First-principles data

Compound; System; Method; Remark; Result
a 6-layer stack of WS2 in AbA BcB AbA CaC AbA BcB stacking; sites lettered from the bottom, anions in capitals; r²SCAN+rVV10; -; "lattice parameter fixed to that of the isolated monolayer 3.173 Å; out-of-plane potential difference (top minus bottom, in vacuum) -52.4 mV; out-of-plane dipole moment per unit area P_2D (positive upward) -0.464 pC/m"
bilayer of ZrSSe (S-Zr-Se from the bottom) on ZrSSe (Se-Zr-S from the bottom) sliding from AcB CbA to AcB AcB stacking; atomic planes listed from the bottom, A/B/C for anions and a/b/c for cations; rev-vdW-DF2; not checked against measurements; lattice parameter fixed to that of the isolated monolayer 3.713 Å
a bilayer of GaSe-type Ga2SeTe (Se-Ga-Ga-Te from the bottom) on SnSe2 sliding from AbC AbbA to AbC BccB stacking; sites lettered from the bottom, anions in capitals, strained to a common lattice; LDA; not checked against measurements; lattice const. 3.819 Å
parallel bilayer of CdI2-type ZnCl2 on PtS2 sliding from AbC AbC to AbC BcA stacking; bottom-up stacking notation, uppercase anions, strained into a commensurate 1×1 cell; rev-vdW-DF2; not checked against measurements; "lattice const. 3.548 Å; change in the potential step ΔV = V(vacuum above) − V(vacuum below) -68.5 mV; out-of-plane 2D switchable polarisation (magnitude of ΔPz/2) 0.303 pC/m; theoretical interlayer shear strength, sliding out of AbC AbC stacking 308 MPa"
parallel bilayer of CdI2-type ZnBr2 sliding from AbC AbC to AbC BcA stacking; atomic planes listed from the bottom, A/B/C for anions and a/b/c for cations; r²SCAN+rVV10; -; lattice parameter fixed to that of the isolated monolayer 3.724 Å
a bilayer of MoSSe (Se-Mo-S from the bottom) on MoSSe (S-Mo-Se from the bottom) sliding from AbA BcB to AbA CaC stacking; under a vertical pressure of 8 GPa, sites lettered from the bottom, anions in capitals; r²SCAN+rVV10; not checked against measurements; "lattice parameter fixed to that of the isolated monolayer 3.236 Å; magnitude of ΔV across a lone MoSSe layer on this lattice 0.741 V; change in the potential step ΔV = V(vacuum above) − V(vacuum below) 211.2 mV; out-of-plane 2D switchable polarisation (magnitude of ΔPz/2) 0.935 pC/m; energy barrier to lateral sliding of the layers 56.45 meV per unit cell; energy barrier per unit area for interlayer sliding 6.227 meV Å⁻²"
parallel bilayer of Bi2Se3 sliding from AbCaB CaBcA to AbCaB AbCaB stacking; atomic planes listed from the bottom, A/B/C for anions and a/b/c for cations; optB86b-vdW; not checked against measurements; lattice parameter fixed to that of the isolated monolayer 4.131 Å
bilayer of GaSe-type In2SSe (Se-In-In-S from the bottom) on GaSe-type In2SSe (S-In-In-Se from the bottom) sliding from AbbA BaaB to AbbA CbbC stacking; atomic planes listed from the bottom, A/B/C for anions and a/b/c for cations; LDA; not checked against measurements; "lattice parameter fixed to that of the isolated monolayer 3.877 Å; ΔE_slide from AbbA CbbC stacking 18.10 meV per unit cell; sliding barrier per area (out of AbbA CbbC stacking) 1.390 meV/Å²; activation energy for interlayer sliding from AbbA BaaB stacking 17.36 meV per unit cell; peak interlayer shear stress (out of AbbA CbbC stacking) 342 MPa"
bilayer of GaSe-type In2SeTe (Se-In-In-Te from the bottom) sliding from AbbA BaaB to AbbA CbbC stacking; atomic planes listed from the bottom, A/B/C for anions and a/b/c for cations; r²SCAN+rVV10; -; lattice parameter fixed to that of the isolated monolayer 4.154 Å
parallel bilayer of GaSe-type AlSe on ZrS2 sliding from AbC AbbA to AbC BccB stacking; bottom-up stacking notation, uppercase anions, strained into a commensurate 1×1 cell; LDA; not checked against measurements; "lattice const. 3.651 Å; change in the potential step ΔV = V(vacuum above) − V(vacuum below) -49.2 mV; out-of-plane 2D switchable polarisation (magnitude of ΔPz/2) 0.218 pC/m; sliding barrier out of AbC AbbA stacking 25.10 meV per unit cell; interlayer sliding barrier per unit area leaving AbC AbbA stacking 2.174 meV Å⁻²; E_barrier for interlayer sliding out of AbC BccB stacking 4.26 meV per unit cell"
bilayer of GaSe-type Ga2SSe (S-Ga-Ga-Se from the bottom) on PtSe2 sliding from AbC AbbA to AbC BccB stacking; bottom-up stacking notation, uppercase anions, strained into a commensurate 1×1 cell; optB86b-vdW; not checked against measurements; "lattice const. 3.696 Å; change in the potential step ΔV = V(vacuum above) − V(vacuum below) -78.5 mV; out-of-plane 2D switchable polarisation (magnitude of ΔPz/2) 0.348 pC/m"
bilayer of MoSiGeN4 (N-Ge-N-Mo-N-Si-N from the bottom) on MoSiGeN4 (N-Si-N-Mo-N-Ge-N from the bottom) sliding from AbBcBbA BcCaCcB to AbBcBbA CaAbAaC stacking; atomic planes listed from the bottom, A/B/C for anions and a/b/c for cations; LDA; not checked against measurements; "lattice parameter fixed to that of the isolated monolayer 2.927 Å; change in the potential step ΔV = V(vacuum above) − V(vacuum below) -179.9 mV; out-of-plane 2D switchable polarisation (magnitude of ΔPz/2) 0.796 pC/m; energy barrier to lateral sliding of the layers 11.60 meV per unit cell; energy barrier per unit area for interlayer sliding 1.563 meV Å⁻²; peak interlayer shear stress τ_max 469 MPa"